Mg1 S4 Zn3 (P-43m, #215) by DFT (r2SCAN) => vibrational free energy (50 K) 41 meV/atom, vibrational free energy (100 K) 38 meV/atom, vibrational free energy (200 K) 23 meV/atom, vibrational free energy (298 K) -2 meV/atom, vibrational free energy (600 K) -118 meV/atom, vibrational free energy (1000 K) -332 meV/atom
Cs3 F9 Ga2 (P63/mmc, #194) by DFT (r2SCAN) => vibrational free energy (50 K) 42 meV/atom, vibrational free energy (100 K) 37 meV/atom, vibrational free energy (200 K) 18 meV/atom, vibrational free energy (298 K) -10 meV/atom, vibrational free energy (600 K) -137 meV/atom, vibrational free energy (1000 K) -364 meV/atom
F8 In2 Mg3 (C2/m, #12) by r²SCAN+rVV10 => vibrational free energy (50 K) 50 meV/atom, vibrational free energy (100 K) 47 meV/atom, vibrational free energy (200 K) 33 meV/atom, vibrational free energy (298 K) 11 meV/atom, vibrational free energy (600 K) -97 meV/atom, vibrational free energy (1000 K) -298 meV/atom
NaCrF4 (P21/c) by r²SCAN+U => vibrational free energy (50 K) 55 meV/atom, vibrational free energy (100 K) 53 meV/atom, vibrational free energy (200 K) 42 meV/atom, vibrational free energy (298 K) 22 meV/atom, vibrational free energy (600 K) -76 meV/atom, vibrational free energy (1000 K) -264 meV/atom
Ca3 Na2 O10 Si3 (C2/c, #15) by DFT (r2SCAN) => vibrational free energy (50 K) 79 meV/atom, vibrational free energy (100 K) 78 meV/atom, vibrational free energy (200 K) 70 meV/atom, vibrational free energy (298 K) 55 meV/atom, vibrational free energy (600 K) -23 meV/atom, vibrational free energy (1000 K) -181 meV/atom
Hf1 N4 Y3 (Cmmm, #65) by DFT (r2SCAN) => vibrational free energy (50 K) 58 meV/atom, vibrational free energy (100 K) 56 meV/atom, vibrational free energy (200 K) 47 meV/atom, vibrational free energy (298 K) 29 meV/atom, vibrational free energy (600 K) -62 meV/atom, vibrational free energy (1000 K) -240 meV/atom
B2 Fe1 O6 Sn1 (P-1, #2) by r²SCAN+U => vibrational free energy (50 K) 100 meV/atom, vibrational free energy (100 K) 99 meV/atom, vibrational free energy (200 K) 93 meV/atom, vibrational free energy (298 K) 81 meV/atom, vibrational free energy (600 K) 15 meV/atom, vibrational free energy (1000 K) -123 meV/atom
Na1 Se2 Tb1 (R-3m, #166) by r²SCAN+rVV10 => vibrational free energy (50 K) 24 meV/atom, vibrational free energy (100 K) 19 meV/atom, vibrational free energy (200 K) -4 meV/atom, vibrational free energy (298 K) -39 meV/atom, vibrational free energy (600 K) -188 meV/atom, vibrational free energy (1000 K) -447 meV/atom